DFT results

According to r2SCAN+rVV10, P2 Se3 Sn6 Te1 in C2/m, monoclinic has a shortest Sn–P distance of 2.77 angstrom, a shortest Sn–Se distance of 2.84 angstrom and a shortest Sn–Te distance of 3.03 angstrom. According to DFT (r2SCAN), Ag2Zn3 in Immm has a shortest Ag–Zn distance of 2.72 angstrom and a dNN(Zn–Zn) of 2.72 angstrom. At the DFT (r2SCAN) level, Ti2Ni in Fd-3m shows a shortest Ti–Ni distance of 2.49 angstrom. According to DFT (r2SCAN), Mg14ZnAl in Amm2 has a shortest Mg–Al distance of 3.00 angstrom, a shortest Mg–Zn distance of 3.00 angstrom and a dNN(Mg–Mg) of 3.04 angstrom.